Calculated properties

Compound, Space group, Method, Density of states within about 0.4 eV of the Fermi level [states/eV per atom]
Ni2SnBi, "P-6m2, no. 187", DFT (PBEsol), 0.549